[r2SCAN] Mg2CuAs2O8 [P-1], (001) surface, 6.2 Å film: conduction band minimum below the vacuum level = 5.9 eV
[HSE06] ScBiSe3 [P21/m], (010) surface, 7.9 Å film: conduction band minimum below the vacuum level = 4.0 eV
[HISS] Li2BaSrSb2 [P-3m1], (11-20) surface, 12.1 Å film: conduction band minimum below the vacuum level = 2.3 eV
[MS1] Cu2AlBS4 [I-4], (100) surface, 12.7 Å film (remark: doubtful: the cells may differ in a second way, such as a distortion that only some of them made, so their differences needn't come from the stated change): conduction band minimum below the vacuum level = 4.7 eV
[r2SCAN] CdPb2STe2 [No. 164], (11-20)-oriented surface, slab thickness = 10.8 Å: conduction band minimum below the vacuum level = 3.7 eV
[BEEF-vdW] LuRbO2 [No. 194], (11-20)-oriented surface, slab thickness = 6.8 Å: conduction band minimum below the vacuum level = 1.8 eV
[r2SCAN] Ac2SnAt2, sheet: conduction band minimum below the vacuum level = 3.9 eV
[r2SCAN] Cd2HgO3 [Imm2], (010) surface, 5.4 Å film: conduction band minimum below the vacuum level = 5.0 eV
[HSE06] KAl2NbO6 [C2/c], (001) surface, 5.7 Å film: conduction band minimum below the vacuum level = 1.6 eV
[r2SCAN] CsClF6 [No. 166], (11-20)-oriented surface, slab thickness = 14.3 Å: conduction band minimum below the vacuum level = 4.8 eV
[optB88-vdW] AlYN2 [No. 33], (010)-oriented surface, slab thickness = 3.5 Å: conduction band minimum below the vacuum level = 2.2 eV
[LDA] Bi2CdK4 [No. 166], (11-20)-oriented surface, slab thickness = 9.1 Å: conduction band minimum below the vacuum level = 3.2 eV
[HSE06] PtKO6I [No. 149], (11-20)-oriented surface, slab thickness = 10.4 Å: conduction band minimum below the vacuum level = 5.0 eV
[HISS] Cu2CoBr4 [I-42m], (101) surface, 4.9 Å film: conduction band minimum below the vacuum level = 3.3 eV
[HSE06] ZnBa2NAs [No. 11], (010)-oriented surface, slab thickness = 6.2 Å: conduction band minimum below the vacuum level = 2.5 eV
[r2SCAN] HfSeTe [No. 8], sheet, layer count 2: conduction band minimum below the vacuum level = 4.8 eV
[HSE06] PbAt2 [No. 186], sheet, layer count 2: conduction band minimum below the vacuum level = 3.8 eV
[PBEsol] CsAuC2 [P4/mmm], (110) surface, 13.4 Å film: conduction band minimum below the vacuum level = 2.9 eV
[r2SCAN] CrMgRbF6 [No. 149], (11-20)-oriented surface, slab thickness = 5.2 Å: conduction band minimum below the vacuum level = 4.5 eV
[HSE06+D3] ZrPtSe4 [C2/m], sheet, 2 layers: conduction band minimum below the vacuum level = 4.5 eV
[HSE06] Na2KCsTe2 [No. 164], (10-10)-oriented surface, slab thickness = 18.5 Å: conduction band minimum below the vacuum level = 2.5 eV
[PBEsol] BaGeO3 [No. 19], (100)-oriented surface, slab thickness = 4.6 Å: conduction band minimum below the vacuum level = 2.0 eV
[HSE06] Cu2NaKTe2 [No. 164], (11-20)-oriented surface, slab thickness = 8.8 Å: conduction band minimum below the vacuum level = 2.4 eV
[rVV10] Al4InAs3Sb2 [No. 8], (010)-oriented surface, slab thickness = 4.2 Å: conduction band minimum below the vacuum level = 3.7 eV